Computed values

Calculations on the etch step (*O)3Si(OH) + HF(g) + NH3(g) → (*O)3SiF + H2O(g) + NH3(g) (HF replacing OH, with NH3 as the proton's relay) on hydroxylated α-quartz SiO₂(101̄0) with 7.6 vicinal silanols nm⁻² (1.31 nm² cell) with HSE06-D3(BJ)//r²SCAN+rVV10 with a CCSD(T) cluster correction (remark: not checked against measurements; a proton is already shared or passed in the adsorbed state) yield a total binding energy of the two coadsorbed reactants relative to the free molecules and surface (negative if bound) of -1.53 eV.
With RPBE//r²SCAN+rVV10, we obtain for the etch step (*N)2(*NH)Si(OH) + HF(g) + NH3(g) → (*N)2SiF(OH)···*NH2 + NH3(g) (HF adding across the Si-N back bond (to *NH), with NH3 as the proton's relay) on β-Si₃N₄(0001) with 6.0 × 10¹⁴ OH/cm² and 6.0 × 10¹⁴ NH/cm² (1.50 nm² cell) (remark: not checked against measurements; a proton is already shared or passed in the adsorbed state; the surface is metastable, as it has a lower form) a total binding energy of the two coadsorbed reactants relative to the free molecules and surface (negative if bound) of -0.80 eV.
Calculations on the etch step (*Ge)(*GeH)GeF2 + HF(g) + HF(g) → (*Ge)GeF3 + *GeH2 + HF(g) (HF breaking the Ge-Ge chain bond, with a second HF as the proton's relay; once the site has reacted with 1 HF) on Ge(110), with one H on each top Ge atom (1.36 nm² cell) with rev-vdW-DF2//r²SCAN+rVV10 (remark: not checked against measurements) yield a total binding energy of the two coadsorbed reactants relative to the free molecules and surface (negative if bound) of -0.81 eV, a relative energy of the separated products (separated reactants = 0) of 0.42 eV, a reaction energy ΔE at the most favourable site found (isolated reactants to isolated products) of 0.16 eV and a ΔE (separated reactants → adsorbed products) of 0.01 eV.